First-principles data

r²SCAN+U gives MgFeF₅ (C2/c, no. 15) a ρ of 3.38 g/cc.
r²SCAN gives LaMnN₃ (P1̄, no. 2) a Bader partial charge averaged over La sites of 1.92 e, a Bader partial charge averaged over Mn sites of 1.22 e and a Bader partial charge averaged over N sites of -1.05 e.